Computed values

Q: What does r2SCAN+rVV10 give for the (001) surface of Y3SiTe2 [Immm] (ending in Te over Y)?
A: The tensile surface stress averaged over directions is 0.7 N/m.

Task: estimate the DFT-r2SCAN result for the (101) surface of LuPd2Si2 [I4/mmm] (ending in half a plane of Lu over Pd).
Answer: tensile surface stress averaged over directions 0.6 N/m

Q: What does DFT-r2SCAN give for the (201) surface of Pd5Ga3 [Pbam] (ending in PdGa over Pd)?
A: The tensile surface stress averaged over directions is 2.7 N/m.

Task: estimate the DFT-r2SCAN result for Sc3PN (100) [Cmcm, #63] (Sc3PN termination above Sc3PN).
Answer: tensile surface stress averaged over directions 0.8 N/m

Task: estimate the DFT-r2SCAN result for SnP3 (10-11) [R-3m, #166] (SnP termination above 2 P).
Answer: tensile surface stress averaged over directions 0.4 N/m

Task: estimate the DFT-r2SCAN result for NiHf6Sb2 (10-10) [P-62m, #189] (Hf termination above Sb).
Answer: tensile surface stress averaged over directions 0.5 N/m

Q: What does DFT-r2SCAN give for TlMg2Li (110) [Fm-3m, #225] (TlMg2Li termination above TlMg2Li)?
A: The tensile surface stress averaged over directions is 1.3 N/m.

Q: What does r2SCAN+rVV10 give for AuEuSb (0001) [P63/mmc, #194] (half a plane of Eu termination above AuSb)?
A: The tensile surface stress averaged over directions is -0.2 N/m.

Task: estimate the DFT-r2SCAN result for Ni4Fe (101) [I4/m, #87] (half a plane of Fe termination above Ni).
Answer: tensile surface stress averaged over directions 1.7 N/m

Q: What does DFT-r2SCAN give for Ca2Se3O8 (010) [P-1, #2] (O termination above O, Se and Se)?
A: The tensile surface stress averaged over directions is -0.1 N/m.

Task: estimate the DFT-r2SCAN result for Rh3Hf2Ca (001) [P4/mmm, #123] (half a plane of Ca termination above Rh).
Answer: tensile surface stress averaged over directions 1.8 N/m

Q: What does DFT-r2SCAN give for the (100) surface of LaPdSiN [P4/nmm] (ending in LaPdSiN over LaPdSiN)?
A: The tensile surface stress averaged over directions is 0.4 N/m.